{"compound": "Li2ReO3", "space_group": "R-3c", "method": "DFT (PBEsol)", "density of states N(E) averaged over approximately EF ± 0.4 eV [states/eV per atom]": 0.458, "spin polarization near EF [%]": -0.24, "maximum atom-resolved spin moment [μ_B]": 0.362}